Calculated properties

Calculations on LaScAl6 (P-6m2, no. 187) with r2SCAN meta-GGA yield a closest Al–Al contact distance of 2.68 Å, a minimum scandium–aluminum bond distance d_min of 3.05 Å and a minimum lanthanum–aluminum bond distance d_min of 3.11 Å. Calculations on BaCaGa (P4/nmm, no. 129) with r2SCAN meta-GGA yield an imaginary part of the dielectric constant due to interband transitions at 3 eV of 8.7 and an imaginary part of the dielectric constant due to interband transitions at 5 eV of 3.3. With r²SCAN+U, we obtain for orthorhombic CuGeO3 (Pmma) an avg. Bader charge (Cu) of 1.27 e, an avg. Bader charge (Ge) of 2.47 e and an avg. Bader charge (O) of -1.25 e. With r2SCAN meta-GGA, we obtain for ordered PbZr0.5Ti0.5O3 (R3, no. 146) an effective mass of electrons of 4.10 mₑ.